DFT results

When Rb<sub>2</sub>Zn(H<sub>2</sub>P<sub>2</sub>O<sub>7</sub>)<sub>2</sub>·2H<sub>2</sub>O in P-1 is calculated with r²SCAN, the elastic constant C<sub>44</sub> is 11.1 GPa, the elastic constant C<sub>55</sub> is 7.2 GPa, the elastic constant C<sub>66</sub> is 8.4 GPa, the elastic constant C<sub>14</sub> is -0.2 GPa, the elastic constant C<sub>15</sub> is 2.0 GPa and the elastic constant C<sub>16</sub> is 6.4 GPa.